Simulation summary

2H-silicon carbide(10-10) surface (P63mc, no. 186), 10.7 Å film with H-terminated surfaces by r2SCAN+rVV10 (remark: doubtful: it includes the strain energy of another functional's geometry) -> surface energy referenced to the bulk and molecular H2 0.173 J m-2
ordered Si0.5Ge0.5(11-20) surface (P-3m1, no. 164), 5.9 Å film with H-terminated surfaces by DFT (PBE) -> surface energy referenced to the bulk and molecular H2 0.225 J m-2
diamond-cubic germanium(001) surface, 10.0 Å film with H-terminated surfaces by DFT-LDA -> surface energy referenced to the bulk and molecular H2 0.266 J m-2